First-principles data

DFT (PBEsol) gives RuCoAl2 (P4/mmm) a mean density of states in a window of roughly ±0.2 eV centred on EF of 0.548 states/eV per atom, an average electron speed at the Fermi level of 3.992 10⁵ m/s, an isotropic shear modulus μ (Hill approximation) of 117.9 GPa, an isotropic Young's modulus in the Voigt–Reuss–Hill (VRH) scheme of 296.6 GPa, an elastic stiffness coefficient c11 of 323.7 GPa and an elastic stiffness coefficient c12 of 137.2 GPa.